| Crystal | Symmetry | Case | Method | ¹H Fermi contact coupling [MHz] | T(¹H) (A∥ = A$_{iso}$ + 2T) [MHz] | net unpaired spin inside the atomic Voronoi polyhedron [electrons] |
|---|---|---|---|---|---|---|
| HfZrO4 | Pc | Y on Hf's site next to interstitial H, polar orthorhombic phase, Hf and Zr in alternate (001) planes, charge +1, spin 1/2, about C1 symmetry, nucleus: H with 1 O at 0.97 Å, 1 Hf at 2.42 Å, 1 Zr at 2.42 Å and 1 Y at 2.74 Å, part of the defect, 2.97 Å from the atom with the most spin | r2SCAN on HSE06 geometries | -0.09 | 2.28 | -0.001 |
| monoclinic HfO2 | P21/c | Ta on Hf's site next to interstitial H, charge -1, spin 1/2, about C1 symmetry, nucleus: H with 1 Ta at 1.79 Å and 1 Hf at 2.18 Å, part of the defect, 1.79 Å from the atom with the most spin | DD-PBE0 on HSE06 geometries | -23.1 | 7.32 | 0.004 |
| θ-Al2O3 | C2/m | vacancy of Al next to interstitial H, charge -1, spin 1/2, on the Al site with 4 O at a mean 1.77 Å, about Cs symmetry, nucleus: H with 1 O at 0.97 Å, part of the defect, 6.23 Å from the atom with the most spin | DD-PBE0 on HSE06 geometries | 0.00 | 0.29 | 0.000 |